amorphous HfO2 with 6.7 OH per 100 Å² of surface, reaction Hf(NMe2)4 → HfC8H24N4(H)* (in which the surface's O-H bond parts, with what it took from the surface in brackets; Hf(NMe2)4 = tetrakis(dimethylamido)hafnium) at a full inhibitor layer of (dimethylamino)dimethyl(3,3,3-trifluoropropyl)silane (bound by SiMe2(C2H4CF3)(NMe2) + H* → SiC5H10F3* + C2H7N; 1.7 per nm²), surface cell area 1.19 nm² / rev-vdW-DF2//r2SCAN+rVV10 (remark: not checked against measurements; one patch of a glass that a learned potential made) / transition-state energy (relative to the separated reactants) 0.03 eV / activation barrier (from the adsorbed state) 0.69 eV
TiN(100) (clean surface), reaction RuO4 → RuO3* + O* at a full inhibitor layer of 2,2,6,6-tetramethyl-3,5-heptanedione (enol) (bound by Hthd → C11H19O2* + ½ H2; 1.7 per nm²), less one molecule per cell,, surface cell area 1.78 nm² / r2SCAN+rVV10 (remark: not checked against measurements; from a constrained structure, not a true saddle; its electronic state is in doubt; other bonds change too) / transition-state energy (relative to the separated reactants) -7.54 eV / shift of the transition-state energy by the inhibitor (inhibited less uninhibited surface, each at its best site) -0.55 eV
(0001) face of ruthenium with atomic oxygen adsorbed in one of every four hcp hollows (2×2 periodicity), reaction Ru(EtCp)2 → C14H17Ru* + H* (by C-H scission, on the surface's metal atoms; Ru(EtCp)2 = bis(ethylcyclopentadienyl)ruthenium) at a full inhibitor layer of butanethiol (bound by BuSH → C4H9S* + ½ H2; 5.7 per nm²), surface cell area 1.76 nm² / r2SCAN+rVV10 (remark: not checked against measurements; from a constrained structure, not a true saddle) / transition-state energy (relative to the separated reactants) 5.18 eV / activation barrier (from the adsorbed state) 5.73 eV / shift of the transition-state energy by the inhibitor (inhibited less uninhibited surface, each at its best site) 6.28 eV
clean Cu(111), reaction Hf(MeCp)2Me2 → Hf(MeCp)2Me* + Me* (Hf(MeCp)2Me2 = dimethylbis(methylcyclopentadienyl)hafnium) at a full inhibitor layer of butanethiol (bound by BuSH → C4H9S* + ½ H2; 6.1 per nm²), surface cell area 1.48 nm² / rev-vdW-DF2//r2SCAN+rVV10 (remark: not checked against measurements; a higher saddle may lie on the way; a surface atom is drawn up, over an unknown barrier; from a constrained structure, not a true saddle; the top may be a constrained point on the way into the layer) / transition-state energy (relative to the separated reactants) 3.05 eV / shift of the transition-state energy by the inhibitor (inhibited less uninhibited surface, each at its best site) 3.07 eV
bare W(110), reaction Hf(NMe2)4 → C8H23HfN4* + H* (by C-H scission; Hf(NMe2)4 = tetrakis(dimethylamido)hafnium) at a full inhibitor layer of benzoic acid (bound by PhCOOH → C7H5O2* + ½ H2; 2.0 per nm²), 1.48 nm² cell / rev-vdW-DF2//r2SCAN+rVV10 (remark: not checked against measurements) / transition-state energy (relative to the separated reactants) 0.13 eV / activation barrier (from the adsorbed state) 0.89 eV / shift of the transition-state energy by the inhibitor (inhibited less uninhibited surface, each at its best site) 3.17 eV / reaction energy (from the separated reactants to the adsorbed products) -0.72 eV